Calculated properties

formula, symmetry, method, bulk modulus B [GPa]
CoPd3Ni3, R3m, EAM (force field), 157
K4ZnSb2, R-3m, MACE-MPA-0 (machine-learned potential), 13
In3P2As, C2, PBEsol, 63
Mo3Ag, Cmmm, EAM (force field), 185
Sr2Au3Ag, Cm, PBEsol, 64
Sr2RuGa, R3m, PBEsol, 27
AgAlSiSe4, I-4, MACE-MPA-0 (machine-learned potential), 33
Zr5Ti2N7, I4/mmm, PET-MAD-S 1.6 (machine-learned potential), 217
Si4CSnGe2, Cm, MACE-MPA-0 (machine-learned potential), 69
BaSr3Se3Te, Immm, r2SCAN, 40
La2Pt3AgSi4, P-4m2, HSE06, 143
Sc3RuCo2Sn3, P-62m, PET-OMat-S (machine-learned potential), 114
Cd5SeS2Te2, Cm, Stillinger-Weber (force field), 51
Rh6SnPb, Cmmm, r2SCAN, 212
In4GaP4As, Imm2, MACE-MPA-0 (machine-learned potential), 66
AlSe, Cm, rev-vdW-DF2, 30